Compound & Space group & Case & Theory & Result \\
\hline
monoclinic BeNa2B2O5 & C2/c & conduction-band electrons & HSE06 + spin-orbit coupling & absolute Seebeck coefficient S(T = 600 K) at doping level N = 1e+18 cm⁻³ -509 μV/K; absolute Seebeck coefficient S(T = 600 K) at doping level N = 1e+19 cm⁻³ -313 μV/K; absolute Seebeck coefficient S(T = 600 K) at doping level N = 1e+20 cm⁻³ -135 μV/K \\
PtGeS & Pca21 & - & r2SCAN meta-GGA & maximum Pockels coefficient r_max 0.55 pm/V; max. electro-optic FOM (n³r) 35.7 pm/V; maximum n³r/ε with ε along the applied field 1.62 pm/V \\